DFT results

compound; symmetry; case; functional; remark; result
HfCl2Br2; P2/c, #13; vanadium substituting for Hf, 1 in every 6 substituted; HSE06+D3(BJ); -; substitutional energy 3.34 eV
Ag2HgSnTe4; I-42m, #121; In_Hg, 1 in every 4 substituted; r2SCAN+D3(BJ)-ATM; doubtful; substitutional energy -0.58 eV
La5Si3O; P6_3/mcm, #193; F_O, 1 in every 4 substituted; r2SCAN+rVV10; -; substitutional energy 0.21 eV
Ti3SnO8; P2, #3; -; DSH; -; "theoretical widest gap in the density of states around E_F 4.940 eV; theoretical ε(lowest unoccupied) − ε(highest occupied) 4.940 eV"